First-principles data

bare W(100) surface, one impact of a neutral 8 eV He atom, incidence ⊥ surface, top-layer W 0.46 Å off the incident axis, another W 1.80 Å off it at depth 1.5 Å, slab T = 0 K, depth from the top host atom (+ below, − above)
functional: r2SCAN molecular dynamics
remark: one trajectory, not a mean
gain in potential energy (at 20.2 fs): 0.65 eV
gain in potential energy (at 23.7 fs): 0.35 eV
gain in potential energy (at 27.2 fs): 0.17 eV
gain in potential energy (at 30.6 fs): 0.12 eV
gain in potential energy (at 71.2 fs): 0.36 eV

bare Pt(111), one impact of a neutral 6.8 eV Xe atom, incident at 45° from the normal, on a line that passes 1.34 Å from Pt at the top and 1.03 Å from Pt at the top, slab at 0 K, depths below the host's highest atom, negative above it
functional: r2SCAN molecular dynamics
remark: one trajectory, not a mean
gain in potential energy (at 1.3 fs): -0.06 eV
gain in potential energy (at 24 fs): -0.10 eV
gain in potential energy (at 44.4 fs): -0.13 eV
gain in potential energy (at 64.8 fs): -0.04 eV
gain in potential energy (at 85.5 fs): 0.40 eV
gain in potential energy (at 107.4 fs): 1.37 eV

Si(100)-(2×1), with one F on each dimer atom, one impact of a neutral 50 eV Ar atom, incident along the normal, on a line that passes 1.31 Å from Si 2.5 Å below the top and 0.63 Å from Si 3.9 Å below the top, slab at 0 K, depths below the host's highest atom, negative above it
functional: r2SCAN molecular dynamics
remark: one trajectory, not a mean
gain in potential energy (at 26.2 fs): 2.10 eV
gain in potential energy (at 30.5 fs): 4.73 eV
gain in potential energy (at 48 fs): 23.49 eV
gain in potential energy (at 56 fs): 15.84 eV
gain in potential energy (at 221 fs): 19.73 eV
gain in potential energy (at 326 fs): 15.48 eV

fluorinated monoclinic HfO2(-111) at a coverage of 18.3 F nm⁻², one impact of a neutral 5 eV Cl atom, incidence ⊥ surface, F 1.14 Å off the incident axis at height 1.0 Å, Hf 1.30 Å off it at depth 0.5 Å, slab T = 0 K, depth from the top host atom (+ below, − above)
functional: r2SCAN molecular dynamics
remark: the total energy wasn't well conserved; one trajectory, not a mean
gain in potential energy (at 1.3 fs): -0.05 eV
gain in potential energy (at 13.3 fs): -0.06 eV
gain in potential energy (at 25.4 fs): 0.31 eV
gain in potential energy (at 36.8 fs): 1.43 eV
gain in potential energy (at 39 fs): 1.49 eV
gain in potential energy (at 60.8 fs): 2.23 eV

dimerized Si0.5Ge0.5(100) (2×1) with one H adsorbed on every dimer atom, recoil ejection of SiH from the surface, kick 25° from the outward normal at a random open azimuth to the group SiH as a whole, which has 3 Si-Ge bonds to the surface and whose Si lies 1.47 Å below the highest atom, 1.22 nm² cell at 0 K, one trajectory after a recoil of 8.095 eV
functional: r2SCAN molecular dynamics
gain in potential energy (at 138.88 fs): 6.89 eV
gain in potential energy (at 178.57 fs): 6.54 eV